Computed values

SevenNet-0 (machine-learned potential) gives a neutral Na vacancy (V_Na) in beta-Na₂ThF₆ (27-atom supercell, elemental reference states) an E$_{form}$ of 5.2 eV.
rev-vdW-DF2 predicts that Cd$_\text{i}^{×}$ in Cd$_{5}$B$_{3}$O$_{9}$Cl [Cm] (36-atom cell, chemical potentials of the pure elements) (remark: doubtful: it includes the strain energy of another functional's geometry) has an E$_{form}$ of 4.0 eV.
HSE06+D3(BJ) gives Te$_\text{Nb}^{×}$ in NbTe$_{5}$ [Cmcm] (36-site supercell, μ_Nb at the Nb-rich limit) (remark: doubtful: it includes the strain energy of another functional's geometry) an E$_{form}$ of 3.0 eV.
rVV10 predicts that In$_\text{Ga}^{×}$ (site 2 of 3) in In$_{3}$Ga$_{3}$Se$_{5}$Te [P3m1] (48-atom cell, chemical potentials of the pure elements) has an E$_{form}$ of 0.1 eV.
HSE06 gives V$_\text{P}^{×}$ (next to 4 Al) in InAl$_{5}$P$_{6}$ [C222] (24-atom cell, chemical potentials of the pure elements) (remark: doubtful: it includes the strain energy of another functional's geometry) an E$_{form}$ of 4.6 eV.
rev-vdW-DF2 gives Se$_\text{Pt}^{×}$ in a sheet of HfSnPtSe$_{6}$ (36-atom cell, chemical potentials of the pure elements) (remark: doubtful: it includes the strain energy of another functional's geometry) an E$_{form}$ of 1.4 eV.
r2SCAN predicts that V$_\text{Mg}^{×}$ (site 2 of 2) in Mg$_{2}$GeO$_{4}$ (magnesium orthogermanate) [R$\bar{3}$] (42-atom cell, chemical potentials of the pure elements) has an E$_{form}$ of 9.0 eV.
r2SCAN+SOC gives Pt$_\text{Sn}^{×}$ (10-fold site) in PtNi$_{2}$Sn$_{4}$ [R$\bar{3}$m] (28-atom cell, chemical potentials of the pure elements) (remark: doubtful: it includes the strain energy of another functional's geometry) an E$_{form}$ of 0.3 eV.
r2SCAN+D4 gives a neutral Ar interstitial in CsCl2 [I4/mmm] (30-atom cell, Cl-rich) an E$_{form}$ of 0.2 eV.
PBEsol gives V$_\text{Fe}^{×}$ in TiFe$_{4}$Zn [F$\bar{4}$3m] (24-atom cell, chemical potentials of the pure elements) (remark: doubtful) an E$_{form}$ of 2.0 eV.
PBEsol predicts that V$_\text{Rh}^{×}$ in SrRhGe$_{2}$Si [I4mm] (45-atom cell, chemical potentials of the pure elements) has an E$_{form}$ of 2.4 eV.
optB86b-vdW gives S$_\text{i}^{×}$ in Zn$_{6}$S$_{2}$SeTe$_{3}$ [Cm] (36-atom cell, chemical potentials of the pure elements) (remark: doubtful: it includes the strain energy of another functional's geometry) an E$_{form}$ of 0.5 eV.
optB88-vdW predicts that a neutral Ag vacancy (site 2 of 3) in CaAg6Al6 [C2/m] (26-atom cell, from the pure elements) (remark: doubtful: it includes the strain energy of another functional's geometry) has an E$_{form}$ of 0.7 eV.
r2SCAN predicts that K$_\text{In}^{×}$ (site 2 of 2) in CsKIn$_{2}$I$_{4}$ [P2/m] (32-atom cell, chemical potentials of the pure elements) has an E$_{form}$ of -2.5 eV.
MACE-MPA-0 (machine-learned potential) gives V$_\text{Ga}^{×}$ in Sc$_{3}$GaO [P6$_{3}$/mmc] (30-atom cell, chemical potentials of the pure elements) an E$_{form}$ of 3.7 eV.
PBEsol predicts that V$_\text{Ge}^{×}$ in SrPt$_{4}$Ge$_{2}$ [P4$_{2}$/mnm] (28-atom cell, chemical potentials of the pure elements) has an E$_{form}$ of 1.8 eV.
HSE06 predicts that V$_\text{S}^{×}$ (site 4 of 4) in Pb$_{4}$Sn$_{3}$S$_{4}$Se$_{3}$ [Cm] (42-atom cell, chemical potentials of the pure elements) has an E$_{form}$ of 2.3 eV.
PBEsol gives V$_\text{Au}^{×}$ in AuInSn [P6$_{3}$mc] (24-atom cell, chemical potentials of the pure elements) an E$_{form}$ of 0.7 eV.
HSE06 gives V$_\text{Cu}^{×}$ in Hf$_{4}$CuZn [P4/mcc] (24-atom cell, chemical potentials of the pure elements) (remark: doubtful: it includes the strain energy of another functional's geometry) an E$_{form}$ of 1.1 eV.
r2SCAN+SOC predicts that Pd$_\text{Nb}^{×}$ (site 2 of 4) in Nb$_{4}$IrPd$_{3}$Si$_{4}$ [Pm] (24-atom cell, chemical potentials of the pure elements) (remark: doubtful: it includes the strain energy of another functional's geometry) has an E$_{form}$ of 1.0 eV.
r2SCAN gives a neutral As vacancy (site 2 of 4) in In6GaAs7 [I-4m2] (28-atom cell, from the pure elements) an E$_{form}$ of 2.8 eV.
BEEF-vdW predicts that V$_\text{O}^{×}$ (site 1 of 3) in Hf$_{3}$ZrO$_{8}$ [C2/m] (36-atom cell, chemical potentials of the pure elements) (remark: doubtful: it includes the strain energy of another functional's geometry) has an E$_{form}$ of 7.0 eV.
r2SCAN+D3(BJ) gives V$_\text{Si}^{×}$ (next to 1 Mo, 2 Ru and 6 Zr) in Zr$_{3}$MoRu$_{2}$Si$_{3}$ [Cm] (27-atom cell, chemical potentials of the pure elements) an E$_{form}$ of 4.3 eV.
r2SCAN-L gives V$_\text{Ge}^{×}$ (site 5 of 5) in SnGe$_{9}$ [I$\bar{4}$m2] (30-site supercell, μ_Ge at the Ge-rich limit) (remark: doubtful: it includes the strain energy of another functional's geometry) an E$_{form}$ of 1.7 eV.